DFT results

compound; space group; functional; result
Pb2SbNbTe6; P-3m1; vdW-DF-cx; electronic density of states near the Fermi level (within about 0.2 eV) 0.622 states/eV per atom
TiSi3C4; R3m; RPBE; ΔE_f -0.16 eV atom⁻¹